Compound, Symmetry, Case, Theory, Remark, Substitution energy [eV]
RhPd2Cu5, Fmmm, "Ru substituting for Rh, 1 in 4", MACE-MPA-0 (machine-learned potential), -, 0.99
Rb2OsF2Br4, C2/m, "Ga substituting for Os, 1 in 4", DFT-HSE06, doubtful: it includes the strain energy of another functional's geometry, -1.70
LaMg₂, P6₃/mmc, "Cd atom occupying a Mg lattice site (site 1 of 2), substituted fraction x = 1/24", r²SCAN+SOC, doubtful: it includes the strain energy of another functional's geometry, -0.47
Ca2RuIrSn4, Amm2, "Sr substituting for Ca (next to 3 Ir and 10 Sn), 1 in 8", r²SCAN+SOC, -, 0.18
CaCu2Sb2O4Se2, C2/m, "Bi substituting for Sb, 1 in 8", PET-MAD-S 1.6 (machine-learned potential), doubtful: it includes the strain energy of another functional's geometry, 0.24
α-Fe, -, "substitutional Mg atom, substituted fraction x = 1/32", MACE-MPA-0 (machine-learned potential), -, 0.88
cinnabar-type CdTe, P3₁21, "Rh atom occupying a Cd lattice site, substituted fraction x = 1/12", MACE-MPA-0 (machine-learned potential), -, 1.58
In4AlSb5, I-4, "Cd substituting for Al, 1 in 4", optB88-vdW, doubtful: it includes the strain energy of another functional's geometry, 0.70
CuAgSr₆, P3̄1c, "Pt atom occupying an Ag lattice site, substituted fraction x = 1/4", SOGGA, doubtful: it includes the strain energy of another functional's geometry, -1.49
La₈Ge₃Se₅, R3̄m, "P atom occupying a Se lattice site (site 1 of 3), substituted fraction x = 1/10", DFT-HSE06, -, 0.94
Fe6SnSi, P4/mmm, "Ge substituting for Sn, 1 in 4", DFT-r2SCAN, doubtful: it includes the strain energy of another functional's geometry, -0.58
Ag₃AuSc₂, P4mm, "Ga atom occupying an Au lattice site, substituted fraction x = 1/4", DFT-r2SCAN, doubtful, 0.75